DFT results

* CaGe4O9 in C2: r2SCAN+rVV10 ΔE_f -2.11 eV/atom
* In2CO in P-4m2: HSE06 (remark: doubtful: it includes the strain energy of another functional's geometry) ΔE_f -0.18 eV/atom
* B2SiGe3P2 in C2: MACE-MPA-0 (machine-learned potential) ΔE_f 0.01 eV/atom
* SrLi2O2 in I41/amd: PBEsol ΔE_f -2.09 eV/atom
* Zr3TeS3Se2 in Cm: r2SCAN+rVV10 ΔE_f -1.63 eV/atom
* TaNiIr2 in I-4m2: PBEsol ΔE_f -0.42 eV/atom
* Mg2ZnSSe2 in Cmc21: PBEsol ΔE_f -1.09 eV/atom
* ZrTiPt in P4/nmm: PET-OMat-S (machine-learned potential) ΔE_f -0.68 eV/atom